First-principles data

We ran PBE0-D3(BJ)//ωB97X-D3(BJ) on gaseous Mo(CO)4(N2) (name: tetracarbonyl(dinitrogen)molybdenum) and found that its vertical ionization energy is 8.32 eV.